Computed values

orthorhombic HfNb2Zr3GeSi2 (space group No. 38) by PBEsol (remark: doubtful: the cell and its end members may not have kept one structure) → enthalpy of mixing ΔH_mix from the P-62m end members Hf3Zr3GeSi2 and Nb3Zr3GeSi2 -9.170 meV per atom